DFT results

Q: What does DD-RSH-CAM give for titanium at an interstitial site (Ti(i)) in monoclinic zirconia (P21/c) (remark: a lower state may be missing; this method missed its lab check on levels)?
A: The ZPL energy for hole capture by the +3 charge state is 3.15 eV, the relaxation energy E_rel (hole capture, initial charge +3) is 1.39 eV, the average phonon energy ⟨ħω⟩ for hole trapping at a defect of charge +3 is 68 meV, the HR factor S, lower limit (h⁺ capture, charge state +3) is 20.5, the classical energy barrier for hole capture by multiphonon emission at charge +3 is 0.56 eV and the photoluminescence peak energy for radiative recombination of a valence-band hole with the defect in charge state +3 is 1.76 eV.